Q: What does TM give for a ZnCsAs(010) slab in C2/m (6.3 Å thick film) (remark: doubtful: it includes the strain energy of another functional's geometry)?
A: The surface formation energy is 0.5 J m⁻².

Task: estimate the GGA-PBEsol result for an Ir5Ta4Hf(110) slab in P4/mmm (8.1 Å thick film).
Answer: surface formation energy 3.0 J m⁻²

Q: What does LDA give for a NbTa2HfC4(11-20) slab in R3m (6.3 Å thick film) (remark: doubtful: it includes the strain energy of another functional's geometry)?
A: The surface formation energy is 3.9 J m⁻².

Task: estimate the OFR2 result for the (10-10) surface of Pt2AuSn6 in P-31m (17.3 Å film) (remark: doubtful: it includes the strain energy of another functional's geometry).
Answer: surface formation energy 0.9 J m⁻²